Computed values

According to DFT (PBEsol), Cd3HgZn2Se6 (Cm) has a bulk modulus of 55 GPa.
According to Stillinger-Weber (force field), monoclinic Zn$_2$Cd$_3$S$_3$Te$_2$ (No. 5) has a bulk modulus of 62 GPa.